| compound | symmetry | system | theory | remark | theoretical lowest direct bandgap [eV] | expt. |
|---|---|---|---|---|---|---|
| InGaF₆ | R3̄, no. 148 | (112̄0) face, slab thickness = 10.3 Å | hybrid DFT (HSE06) | - | 5.563 | - |
| PbCdOCl2 | P21/c | (010) surface, 12.0 Å film | HSEsol | - | 4.486 | - |
| SrI₂ | R3̄m, no. 166 | atomically thin sheet, 1L | r2SCAN+D4 | - | 5.134 | - |
| CaZnTeO₅ | C2/c, no. 15 | (010) face, slab thickness = 9.2 Å | hybrid DFT (HSE06) | - | 3.345 | - |
| cotunnite HfO2 | Pnma | (010) surface, 9.9 Å film | r2SCAN+rVV10 | - | 4.386 | bulk HfO2 (phase not stated): smallest direct gap = 5.9 eV |
| K₂NaNbSe₄ | I4̄2m, no. 121 | (100) face, slab thickness = 8.0 Å | DFT (r2SCAN) | doubtful: the cells may differ in a second way, such as a distortion that only some of them made, so their differences needn't come from the stated change | 2.086 | - |
| NaSnBr3 | Cmc21 | sheet, 2 layers | hybrid DFT (HSE06) | - | 3.239 | - |
| Y2NBi | P4/nmm | (100) surface, 9.0 Å film | DFT (r2SCAN) | - | 0.500 | - |